## Cu4CaSb2 [R-3m]
HSE06 results
volume: 19 Å³/atom

## Ca3S2Se [P-3m1], -3.6% biaxial strain in the (10-10) plane
r2SCAN results
lattice constant c: 9.662 Å
density: 3.170 g/cm³
mean distance to the nearest neighbour: 2.814 Å
shortest distance from Se to its first shell of neighbours: 2.876 Å
longest distance from Se to its first shell of neighbours: 2.920 Å
strain normal to the (10-10) plane: 2.320 %

## NiScLiSi [F-43m], -1.2% biaxial strain in the (001) plane
mBJ results
calculated band gap: 0.7 eV

## In7PAs6 [R3m]
SCAN+rVV10 results
remark: doubtful: it includes the strain energy of another functional's geometry
energy of formation: -0.3 eV/atom